[optB88-vdW] MgSnS2 [P4/nmm], at 2 GPa: directionally averaged hole effective mass (harmonic mean) = 0.923 m0
[PBEsol] C3O8Sn [#5] (remark: doubtful): directionally averaged hole effective mass (harmonic mean) = 3.530 m0
[PBE] cesium thallium chloride CsTlCl3 [#225], under uniaxial strain of +2% in the [111] direction: directionally averaged hole effective mass (harmonic mean) = 0.651 m0, energy difference ΔE with respect to the unstrained lattice = 0.205 meV/atom, stress along the uniaxial loading direction (positive for tension) = 0.066 GPa
[RPBE] Ag2CO3 [#12], at the lattice parameters of Na2CO3: directionally averaged hole effective mass (harmonic mean) = 1.732 m0
[r2SCAN+rVV10] AlB2GaN4 [#156]: directionally averaged hole effective mass (harmonic mean) = 0.763 m0
[PBEsol] Sr2HfSnO6 [P4/mbm] (remark: doubtful): directionally averaged hole effective mass (harmonic mean) = 2.215 m0
[SCAN] zinc blende GeSi: directionally averaged hole effective mass (harmonic mean) = 0.160 m0
[PBE+D3(BJ)] S5Te3W4 [#6], at 4 GPa: directionally averaged hole effective mass (harmonic mean) = 1.063 m0
[GLLB-SC] SrGeO3 [R32], at 20 GPa: directionally averaged hole effective mass (harmonic mean) = 2.324 m0
[PBEsol] indium scandium oxide InScO3 [#161], at 20 GPa (remark: doubtful): directionally averaged hole effective mass (harmonic mean) = 1.971 m0
[LDA] scandium indium gallium oxide ScInGa2O6 [#146], +1.5% (0001) biaxial strain, out-of-plane dimension fixed: directionally averaged hole effective mass (harmonic mean) = 2.024 m0
[PBE+D3(BJ)] Hf3S3Se5Sn [#156]: directionally averaged hole effective mass (harmonic mean) = 0.673 m0